Calculated properties

When the aqueous cleavage of the Si-O bond of SiF3-OSiF3 (a cluster model of SiO2) by water (helped by H3PO4) (3 further explicit waters, etchant at 1 mol/L, associative path) is calculated with PBE0-D3(BJ)/SMD//B3LYP-D4 (remark: this method missed its lab check), the maximum Gibbs energy rise from the reactants or any minimum to a later transition state at 25 °C is 38.1 kJ/mol and the log10 of the Eyring rate constant per bond (s⁻¹) at 25 °C and 1 M etchant is 6.1. We ran PBE0-D3(BJ)/SMD//B3LYP-D4 on the aqueous cleavage of the Si-O bond of Si-OH at a corner of the cage Si4O6, whose other corners bear H (a cluster model of SiO2) by acid hydrolysis with H3O⁺ (3 further explicit waters, etchant at 1 mol/L, associative path) (remark: this method missed its lab check; probably too high, as the hydronium must stay beside the bond) and found that its maximum Gibbs energy rise from the reactants or any minimum to a later transition state at 25 °C is 70.8 kJ/mol and its log10 of the Eyring rate constant per bond (s⁻¹) at 25 °C and 1 M etchant is 0.4. We ran PBE0-D3(BJ)/SMD//B3LYP-D4 on the wet-etch step in which aqueous H2O2 breaks the In-O bond of the In2O3 cluster model In(OH)F(H2O)-OIn(OH)2(H2O) while keeping its own O-O bond (extra explicit waters: 3, etchant: 1 M, path: new group binds to the metal first) (remark: this method missed its lab check; the metal has fewer neighbors than in many solids, so may react far more easily than its film; the metal may hold too few waters; ωB97M-V's barriers on metals are below measured ones; forms with a further bridge, which can be much lower, were left out) and found that its free energy of activation ΔG_act (25 °C, max. rise from reactants or any prior minimum, even off-path) is 37.6 kJ/mol and its log10 of the Eyring rate constant per bond (s⁻¹) at 25 °C and 1 M etchant is 6.2. When the aqueous cleavage of the Si-O bond of Si(CH3)(OH)2-OSiH3 (a cluster model of a low-k organosilicate) by HF (4 further explicit waters, etchant at 1 mol/L, associative path) is calculated with ωB97M-V/SMD//B3LYP-D4 (remark: this method missed its lab check), the maximum Gibbs energy rise from the reactants or any minimum to a later transition state at 25 °C is 66.7 kJ/mol, the log10 of the Eyring rate constant per bond (s⁻¹) at 25 °C and 1 M etchant is 1.1 and the log_10 of the per-bond second-order Eyring rate constant (M⁻¹ s⁻¹) at 25 °C in the dilute limit is 1.1. We ran ωB97M-V/SMD//B3LYP-D4 on Si–N bond breaking mediated by two HF in the SiCN model compound Si(CH3)(NH2)2-NHSiH3 in water (3 additional explicit water molecules, 1 M preassociated etchant, alternative associative pathway, not the lowest path found) (remark: this method missed its lab check; ωB97M-V's Si-N barriers are far below those from measured etch rates) and found that its maximum Gibbs energy rise from the reactants or any minimum to a later transition state at 25 °C is 40.9 kJ/mol. We ran PBE0-D3(BJ)/SMD//B3LYP-D4 on acid-assisted (H3O⁺) Si–N bond breaking by H2O at SiF2-NH in the Si3N4 model ring SiF2NH(SiH2NH) in aqueous medium (3 additional explicit water molecules, 1 M etchant, associative pathway, not the lowest path found) (remark: this method missed its lab check; the vibrations don't confirm a saddle; ωB97M-V's Si-N barriers are far below those from measured etch rates) and found that its maximum Gibbs energy rise from the reactants or any minimum to a later transition state at 25 °C is 42.1 kJ/mol. We ran ωB97M-V/SMD//B3LYP-D4 on the aqueous cleavage of the Si-Si bond of SiH(OSiH3)(SiH3)-SiH3 (a cluster model of silicon's native oxide) by F⁻ with NH4⁺ (extra explicit H2O: 3, etchant: 1 mol/L, preassociated, mechanism: associative) (remark: this method missed its lab check) and found that its maximum Gibbs energy rise from the reactants or any minimum to a later transition state at 25 °C is 73.1 kJ/mol and its log10 of the Eyring rate constant per bond (s⁻¹) at 25 °C and 1 M preassociated etchant is 0.0. When HF-assisted hydrolysis of the Si–O bond in the SiO2 cluster model Si(OH)2F-OSi(OH)3 in aqueous solution (3 additional explicit water molecules, 1 M etchant, associative pathway, not the lowest path found) is calculated with LC-ωPBE-D3(BJ)/SMD//B3LYP-D4 (remark: this method missed its lab check), the maximum Gibbs energy rise from the reactants or any minimum to a later transition state at 25 °C is 67.6 kJ/mol. When the aqueous cleavage of the Si-N bond of Si(NH2)(OH)2-NHSiH3 (a cluster model of silicon nitride) by H3PO4 with H3O⁺ (3 further explicit waters, etchant at 1 mol/L, its parts already together, associative path) is calculated with ωB97M-V/SMD//B3LYP-D4 (remark: this method missed its lab check; probably overstates the barrier, as another protonated group would leave first; ωB97M-V's Si-N barriers are far below those from measured etch rates), the maximum Gibbs energy rise from the reactants or any minimum to a later transition state at 25 °C is 17.8 kJ/mol and the log10 of the Eyring rate constant per bond (s⁻¹) at 25 °C and 1 M preassociated etchant is 9.7. We ran DLPNO-CCSD(T)/CBS//B3LYP-D4 plus ωB97M-V/SMD solvation on the wet-etch reaction in which aqueous F⁻ breaks the Si-Si bond of silicon modeled as a Si(SiH3)F2-SiH3 cluster (associative pathway, 4 additional explicit waters, etchant concentration 1 mol/L) (remark: this method missed its lab check) and found that its maximum Gibbs energy rise from the reactants or any minimum to a later transition state at 25 °C is 66.3 kJ/mol and its log10 of the Eyring rate constant per bond (s⁻¹) at 25 °C and 1 M etchant is 1.2. We ran ωB97M-V/SMD//B3LYP-D4 on the aqueous cleavage of the Si-O bond of Si-OH at a bridgehead of the cage Si(OSiH2O)3SiH (a cluster model of SiO2) by acid hydrolysis with H3O⁺ (associative pathway, 3 additional explicit waters, etchant concentration 1 mol/L) (remark: this method missed its lab check; probably too high, as the hydronium must stay beside the bond) and found that its maximum Gibbs energy rise from the reactants or any minimum to a later transition state at 25 °C is 83.5 kJ/mol, its log10 of the Eyring rate constant per bond (s⁻¹) at 25 °C and 1 M etchant is -1.8 and its log_10 of the per-bond second-order Eyring rate constant (M⁻¹ s⁻¹) at 25 °C in the dilute limit is -1.8. When the aqueous cleavage of the Si-O bond of Si(OH)3-OAs(OH)2 (a cluster model of arsenic-doped oxide) by OH⁻ with N(CH3)4⁺ (3 further explicit waters, etchant at 1 mol/L, its parts already together, an alternative to the lowest path found, associative path) is calculated with PBE0-D3(BJ)/SMD//B3LYP-D4 (remark: this method missed its lab check), the maximum Gibbs energy rise from the reactants or any minimum to a later transition state at 25 °C is 62.9 kJ/mol. We ran LC-ωPBE-D3(BJ)/SMD//B3LYP-D4 on the aqueous cleavage of the Si-H bond of SiH3-H by HF with H3O⁺ (3 additional explicit water molecules, 1 M preassociated etchant, direct pathway without adduct formation) (remark: this method missed its lab check) and found that its maximum Gibbs energy rise from the reactants or any minimum to a later transition state at 25 °C is 98.2 kJ/mol and its log10 of the Eyring rate constant per bond (s⁻¹) at 25 °C and 1 M preassociated etchant is -4.4. When Si–C bond scission by water in the low-k SiOCH cluster model Si(OH)3–CH3 under aqueous conditions (no further explicit waters, etchant at 1 mol/L, direct path with no adduct) is calculated with DLPNO-CCSD(T)/CBS//B3LYP-D4 plus ωB97M-V/SMD solvation (remark: this method missed its lab check), the maximum Gibbs energy rise from the reactants or any minimum to a later transition state at 25 °C is 219.8 kJ/mol and the decadic logarithm of the Eyring–Polanyi rate per bond in s⁻¹ at 25 °C in neat water is -25.7. We ran LC-ωPBE-D3(BJ)/SMD//B3LYP-D4 on H3PO4-mediated Si–O bond scission in the SiO2 model cluster SiF3-OSiH3 in water (4 additional explicit water molecules, 1 M etchant, associative pathway, not the lowest path found) (remark: this method missed its lab check) and found that its maximum Gibbs energy rise from the reactants or any minimum to a later transition state at 25 °C is 43.0 kJ/mol. When SiGe etching by aqueous OH⁻ plus N(CH3)4⁺ (cluster SiH(GeH3)(OH)-GeH3, Si-Ge bond broken) (extra explicit H2O: 3, etchant: 1 mol/L, preassociated, mechanism: associative) is calculated with r2SCAN-D4/SMD//B3LYP-D4 (remark: this method missed its lab check; ωB97M-V's barriers for Ge and SiGe are far above those from measured etch rates), the maximum Gibbs energy rise from the reactants or any minimum to a later transition state at 25 °C is 57.4 kJ/mol and the log10 of the Eyring rate constant per bond (s⁻¹) at 25 °C and 1 M preassociated etchant is 2.7. We ran PBE0-D3(BJ)/SMD//B3LYP-D4 on the wet-etch step in which HF and H3O⁺ in water jointly break the Al-N bond of the AlN cluster model Al(NH2)2(NH3)-NHAl(NH2)2(NH3) (microsolvated by 3 additional H2O, c(preassociated etchant) = 1 mol/L, entering ligand first adds to the metal center) (remark: this method missed its lab check; the metal has fewer neighbors than in many solids, so may react far more easily than its film; the metal may hold too few waters; ωB97M-V's barriers on metals are below measured ones; forms with a further bridge, which can be much lower, were left out) and found that its maximum Gibbs energy rise from the reactants or any minimum to a later transition state at 25 °C is 70.5 kJ/mol and its log10 of the Eyring rate constant per bond (s⁻¹) at 25 °C and 1 M preassociated etchant is 0.5. We ran DLPNO-CCSD(T)/CBS//B3LYP-D4 plus ωB97M-V/SMD solvation on Si-N bond scission by aqueous HF in SiF3-NHSiH3 (a model cluster for Si3N4) (no added explicit waters, c(etchant) = 1 mol dm⁻³, via an associative pathway) (remark: this method missed its lab check; ωB97M-V's Si-N barriers are far below those from measured etch rates) and found that its maximum Gibbs energy rise from the reactants or any minimum to a later transition state at 25 °C is 92.4 kJ/mol and its log10 of the Eyring rate constant per bond (s⁻¹) at 25 °C and 1 M etchant is -3.4. We ran PBE0-D3(BJ)/SMD//B3LYP-D4 on the cleavage of the SiF2-O Si-O bond in ring SiF2O(SiH2O) (strained-SiO2 cluster model) by HF in the presence of H3O⁺, in water (3 additional explicit water molecules, 1 M preassociated etchant, alternative associative pathway, not the lowest path found) (remark: this method missed its lab check; rough, as a constrained structure stands in for a saddle) and found that its maximum Gibbs energy rise from the reactants or any minimum to a later transition state at 25 °C is 34.0 kJ/mol. We ran ωB97M-V/C-PCM//B3LYP-D4 on the aqueous cleavage of the Si-N bond of Si(NH2)3-NH2 (a cluster model of silicon nitride) by HF (4 further explicit waters, etchant at 1 mol/L, an alternative to the lowest path found, associative path) (remark: this method missed its lab check; ωB97M-V's Si-N barriers are far below those from measured etch rates) and found that its maximum Gibbs energy rise from the reactants or any minimum to a later transition state at 25 °C is 33.4 kJ/mol. When the aqueous oxidation of the Si-Ge bond of SiF3-Ge(GeH3)3 (a cluster model of SiGe) by HO2⁻ (3 further explicit waters, etchant at 1 mol/L, multistep oxidation) is calculated with r2SCAN-D4/SMD//B3LYP-D4 (remark: this method missed its lab check; another path, with a much lower barrier, may be taken instead; ωB97M-V's barriers for Ge and SiGe are far above those from measured etch rates), the maximum Gibbs energy rise from the reactants or any minimum to a later transition state at 25 °C is 23.3 kJ/mol and the log10 of the Eyring rate constant per bond (s⁻¹) at 25 °C and 1 M etchant is 8.7. When H3O⁺-assisted Si–O bond cleavage by HF in the low-k organosilicate cluster model Si(OSiH3)2(CH3)-OSiH3 in aqueous solution (extra explicit H2O: 3, etchant: 1 mol/L, preassociated, mechanism: associative) is calculated with DLPNO-CCSD(T)/CBS//B3LYP-D4 plus ωB97M-V/SMD solvation (remark: this method missed its lab check), the maximum Gibbs energy rise from the reactants or any minimum to a later transition state at 25 °C is 95.8 kJ/mol and the log10 of the Eyring rate constant per bond (s⁻¹) at 25 °C and 1 M preassociated etchant is -4.0. When Si(OH)2F–CH3 + NH2O⁻(aq) (Si–C cleavage, low-k SiCOH cluster model) (associative pathway, 3 additional explicit waters, etchant concentration 1 mol/L) is calculated with ωB97M-V/SMD//B3LYP-D4 (remark: this method missed its lab check; B3LYP-D4 and ωB97M-V disagree, so the saddle may be misplaced), the maximum Gibbs energy rise from the reactants or any minimum to a later transition state at 25 °C is 144.1 kJ/mol, the log10 of the Eyring rate constant per bond (s⁻¹) at 25 °C and 1 M etchant is -12.5 and the log_10 of the per-bond second-order Eyring rate constant (M⁻¹ s⁻¹) at 25 °C in the dilute limit is -7.3. We ran ωB97M-V/C-PCM//B3LYP-D4 on H3PO4-mediated Si–O bond scission in the SiO2 model cluster Si(OH)3-OSiH3 in water (associative pathway, 2 additional explicit waters, etchant concentration 1 mol/L) (remark: this method missed its lab check) and found that its maximum Gibbs energy rise from the reactants or any minimum to a later transition state at 25 °C is 70.4 kJ/mol and its log10 of the Eyring rate constant per bond (s⁻¹) at 25 °C and 1 M etchant is 0.5. When the aqueous oxidation of the Si-Ge bond of Si(OH)-Ge at a corner of a ten-atom cage cut from silicon and capped with H, as on a (111) face, with Si elsewhere (a cluster model of SiGe) by peracetic acid (3 additional explicit water molecules, 1 M etchant, stepwise oxidation) is calculated with ωB97M-V/SMD//B3LYP-D4 (remark: this method missed its lab check; ωB97M-V's barriers for Ge and SiGe are far above those from measured etch rates), the maximum Gibbs energy rise from the reactants or any minimum to a later transition state at 25 °C is 88.0 kJ/mol, the log10 of the Eyring rate constant per bond (s⁻¹) at 25 °C and 1 M etchant is -2.6 and the log_10 of the per-bond second-order Eyring rate constant (M⁻¹ s⁻¹) at 25 °C in the dilute limit is -2.6. When the aqueous-phase attack of the OH⁻ ion that cleaves the Si–N bond of Si(NH2)2(OH)-NHSiH3 (a cluster representing silicon nitride) (associative pathway, 6 additional explicit waters, etchant concentration 1 mol/L) is calculated with ωB97M-V/C-PCM//B3LYP-D4 (remark: this method missed its lab check; ωB97M-V's Si-N barriers are far below those from measured etch rates), the maximum Gibbs energy rise from the reactants or any minimum to a later transition state at 25 °C is 59.2 kJ/mol and the log10 of the Eyring rate constant per bond (s⁻¹) at 25 °C and 1 M etchant is 2.4. We ran ωB97M-V/SMD//B3LYP-D4 on the cleavage by aqueous HF of the Mo–N bond in a MoO2(OH)-NHMoO2OH cluster modeling the oxidized surface of molybdenum nitride (extra explicit waters: 3, etchant: 1 M, path: new group binds to the metal first) (remark: this method missed its lab check; the metal has fewer neighbors than in many solids, so may react far more easily than its film; the metal may hold too few waters; ωB97M-V's barriers on metals are below measured ones; forms with a further bridge, which can be much lower, were left out) and found that its maximum Gibbs energy rise from the reactants or any minimum to a later transition state at 25 °C is 20.7 kJ/mol and its log10 of the Eyring rate constant per bond (s⁻¹) at 25 °C and 1 M etchant is 9.2. We ran PBE0-D3(BJ)/SMD//B3LYP-D4 on the aqueous cleavage of the Si-As bond of SiF3-AsH2 (a cluster model of arsenic-doped silicon) by F⁻ (associative pathway, 3 additional explicit waters, etchant concentration 1 mol/L) (remark: this method missed its lab check) and found that its maximum Gibbs energy rise from the reactants or any minimum to a later transition state at 25 °C is 52.1 kJ/mol and its log10 of the Eyring rate constant per bond (s⁻¹) at 25 °C and 1 M etchant is 3.7. When the reaction of H3O⁺(aq) with the low-k SiOCH model cluster Si(OH)3-CH3 that hydrolyzes the Si–C bond (no further explicit waters, etchant at 1 mol/L, direct path with no adduct) is calculated with ωB97M-V/C-PCM//B3LYP-D4 (remark: this method missed its lab check; a structure keeps a stray imaginary mode; with so few waters the barrier may be far off), the maximum Gibbs energy rise from the reactants or any minimum to a later transition state at 25 °C is 127.5 kJ/mol and the log10 of the Eyring rate constant per bond (s⁻¹) at 25 °C and 1 M etchant is -9.5. We ran PBE0-D3(BJ)/SMD//B3LYP-D4 on Ge(SiH3)(OH)2–SiH3 + H2O (aqueous Ge–Si cleavage, SiGe cluster model) (+4 explicit H2O, pure H2O, direct, no adduct, not the lowest path found) (remark: this method missed its lab check; ωB97M-V's barriers for Ge and SiGe are far above those from measured etch rates) and found that its maximum Gibbs energy rise from the reactants or any minimum to a later transition state at 25 °C is 145.2 kJ/mol. We ran r2SCAN-D4/SMD//B3LYP-D4 on Si-N bond breaking by acid hydrolysis (H3O⁺ in water, Si3N4 cluster model Si(NH2)2(OH)-NHSiH3) (associative pathway, 4 additional explicit waters, etchant concentration 1 mol/L) (remark: this method missed its lab check; probably overstates the barrier, as another protonated group would leave first; ωB97M-V's Si-N barriers are far below those from measured etch rates) and found that its maximum Gibbs energy rise from the reactants or any minimum to a later transition state at 25 °C is 53.6 kJ/mol and its log10 of the Eyring rate constant per bond (s⁻¹) at 25 °C and 1 M etchant is 3.4. When the cleavage of the Si-N bond in SiF3-N(SiH3)2 (a Si3N4 model cluster) by aqueous F⁻ (no added explicit waters, c(etchant) = 1 mol dm⁻³, via an associative pathway) is calculated with r2SCAN-D4/SMD//B3LYP-D4 (remark: this method missed its lab check; rough, as its top isn't a saddle; with so few waters the barrier may be far off; ωB97M-V's Si-N barriers are far below those from measured etch rates), the maximum Gibbs energy rise from the reactants or any minimum to a later transition state at 25 °C is 154.6 kJ/mol and the log10 of the Eyring rate constant per bond (s⁻¹) at 25 °C and 1 M etchant is -14.3.